Calculated properties

| Compound | Case | Method | Remark | Zn 2p BE shift vs. mean Zn BE of the defect-free film [eV] |
|---|---|---|---|---|
| amorphous In-Ga-Zn-O (In:Ga:Zn = 3:2:1) | Zn atom (with a share of the trapped electrons; neighbours O at 1.96, 2.01 and 2.15 Å; nearest metal Ga at 2.70 Å; 2.2 Å from the defect) at interstitial H (charge -1; as a hydroxyl; nearest metals Zn at 2.2 Å, Zn at 2.4 Å, Zn at 2.5 Å, In at 3.0 Å and In at 3.1 Å) | HSE06 ΔSCF on r2SCAN geometries | not checked against measurements; a learned potential made the glass; the structure isn't a minimum in HSE06; it may ionize in a larger cell; metals trap two of the electrons, and in HSE06 such forms are almost never as stable as charge +1; without the cell's charged background, about 0.2 eV higher per unit of positive charge | 0.01 |